DFT results

Calculations on the hexagonal GaMg2 (10-10) surface (P63/mmc) (10.8-Å-thick slab) with DFT (r2SCAN) yield a mean nearest-neighbour distance of 2.851 Å, a slab thickness d between the centres of the outermost atoms of 8.978 Å and a smallest interatomic separation of 2.795 Å.
Calculations on the monoclinic In5S7 (110) surface (C2/m) (10.8-Å-thick slab) with DFT (PBEsol) yield an average DOS within approximately ±0.2 eV of the Fermi level of 0.253 states/eV per atom.
Calculations on B on the C site in hexagonal Sc4GeC2Bi (P-6m2) (substitution level 1/8) with MACE-MPA-0 (machine-learned potential) yield an energy of substitution of 1.4 eV.
With DFT (r2SCAN), we obtain for the trigonal In3Ni2 (11-20) surface (P-3m1) (8.7-Å-thick slab) an E_vac − EF of 4.4 eV.
With DFT (PBEsol), we obtain for the hexagonal AuBaGe (11-20) surface (P-6m2) (4.4-Å-thick slab) an E_surf of 0.8 J/m².
With SevenNet-l3i5 (machine-learned potential), we obtain for a neutral Pd vacancy in tetragonal Pd2La2Mg (P4/mbm) (30-site supercell, all Δμ = 0 relative to the elemental phases) an E_f of 1.7 eV.
Calculations on Fe3Al2 (Fdd2) with DFT (r2SCAN) (remark: doubtful: it includes the strain energy of another functional's geometry) yield a ΔEf of -0.2 eV per atom.
With hybrid DFT (HSE06), we obtain for Pb substituting for Li in MgLi3 (Pm-3m) (1 in 24) an average DOS within approximately ±0.4 eV of the Fermi level of 0.334 states/eV per atom.
Calculations on tetragonal ordered Ge0.375Sn0.5Si0.125 (I-42m) with DFT (PBEsol) yield an average volume per atom of 28 A^3/atom.
Calculations on the trigonal InCdRbCl6 (11-20) surface (P312) (10.0-Å-thick slab) with DFT-LDA (remark: doubtful: it includes the strain energy of another functional's geometry) yield an E_surf of 0.3 J/m².
With DFT (r2SCAN), we obtain for the rhombohedral Al3CuNi3 (11-20) surface (R3m) (4.0-Å-thick slab) (remark: doubtful) an E_vac − EF of 4.3 eV.
Calculations on the rhombohedral GaZnRu2Sc4 (11-20) surface (R-3m) (4.6-Å-thick slab) with DFT (PBEsol) yield an E_surf of 1.5 J/m².
Calculations on a neutral Ca vacancy (site 1 of 3) in tetragonal AlMg4Ca5 (P4/mmm) (40-site supercell, all Δμ = 0 relative to the elemental phases) with PET-OMAD-S (machine-learned potential) yield an E_f of 1.3 eV.
Calculations on the (101) surface of MgTiAu4 (P4/mmm) (12.7 Å film) with DFT (PBEsol) yield an average DOS within approximately ±0.2 eV of the Fermi level of 0.788 states/eV per atom.
Calculations on the orthorhombic CrW2 (001) surface (Cmcm) (10.9-Å-thick slab) with DFT (PBEsol) yield an E_vac − EF of 4.9 eV.
Calculations on a neutral Ni antisite on the Pt site in trigonal In3NiPt2La3 (P31m) (calculated in a cell of 27 atoms) with rev-vdW-DF2 yield an average DOS within approximately ±0.4 eV of the Fermi level of 0.696 states/eV per atom.
Calculations on Pb substituting for In in Mg2In3GaO8 (R-3m) (1 in 12) with TM yield a net μ_spin per cell of 0.926 μB and a largest atomic spin magnetic moment of 0.217 μB.
With DFT (PBEsol), we obtain for S on the O site (site 2 of 4) in monoclinic MnBa2O3 (C2/c) (substitution level 1/12) (remark: not the ground state) a net μ_spin per cell of 20 μB and a largest atomic spin magnetic moment of 3.813 μB.
With DFT (r2SCAN), we obtain for a (10-10)-oriented film of Ga3Zn6Sr2 (ca. 13 Å thick, in the ordered crystal's own setting) an average DOS within approximately ±0.2 eV of the Fermi level of 0.400 states/eV per atom.
With GW (G0W0 from PBE), we obtain for monoclinic ordered Sc0.25Ga0.5Al0.25N (Pm) a theoretical E_gap of 3.9 eV.
With PET-MAD-S 1.6 (machine-learned potential), we obtain for Si on the As site in tetragonal AlIn2As2Sb (I-4m2) (substitution level 1/10) an energy of substitution of 1.5 eV.
With r2SCAN+SOC, we obtain for the double perovskite YSr2SbO6 (010) surface (11.7-Å-thick slab) an electron affinity χ of 2.9 eV.
Calculations on the (100) surface of RbBaBr3 (Pmmn) (4.9 Å film) with HSE12s (remark: doubtful: it includes the strain energy of another functional's geometry) yield an E_surf of 0.2 J/m².
With DFT (r2SCAN), we obtain for orthorhombic Au5Pd3Rh (Imm2) an average volume per atom of 16 A^3/atom.
Calculations on N on the O site (next to 2 In and 1 Sc) in monoclinic InScK2O4 (P2/m) (substitution level 1/16) with r2SCAN0 yield a theoretical width of the largest electronic gap close to EF of 3.574 eV, a theoretical occupied-unoccupied gap of 3.574 eV, a net μ_spin per cell of 1 μB and a largest atomic spin magnetic moment of 0.585 μB.
Calculations on GaTaO4 (C2/m) with DFT (PBEsol) yield a θD from elastic constants of 411.9 K.
Calculations on trigonal BiZnSrH (P3m1) with DFT (r2SCAN) yield a theoretical direct gap Eg,dir of 0.824 eV.
With PBEsol+DMFT, we obtain for the (0001) face of hexagonal manganese (Mn) (P63/mmc) (4.0-Å-thick slab) a largest long-lived d-shell local moment in the paramagnetic state of 0.578 μB, a max. d-shell μ_inst of 2.200 μB and a quasiparticle mass enhancement 1/Z of 1.643.
Calculations on trigonal HfP2O6F2 (P-3m1) with HSE12s yield an orientationally averaged effective hole mass (harmonic average) of 2.114 m0.
Calculations on a neutral In antisite on the P site (site 1 of 3) in trigonal Al2In4P3As3 (P3m1) (calculated in a cell of 48 atoms) with DFT (PBEsol) (remark: doubtful) yield a net μ_spin per cell of 0.213 μB and a largest atomic spin magnetic moment of 0.025 μB.
With DFT (r2SCAN), we obtain for monoclinic Sc5SiSe3S (Cm) an average DOS within approximately ±0.4 eV of the Fermi level of 0.452 states/eV per atom, a G_Hill of 54.98 GPa, a Young's modulus (Voigt–Reuss–Hill average) of 136.1 GPa, a mixing enthalpy with respect to I4/m Sc5SiSe4 and I4/m Sc5SiS4 of 6.788 meV atom⁻¹, a Poisson's ratio νH in the Hill approximation of 0.238 and a longitudinal wave velocity of the polycrystalline aggregate of 6.064 km s⁻¹.
Calculations on the (010) surface of Sc2WBiO8 (Cmmm) (10.3 Å film) with hybrid DFT (HSE06) yield an average DOS within approximately ±0.2 eV of the Fermi level of 0.097 states/eV per atom.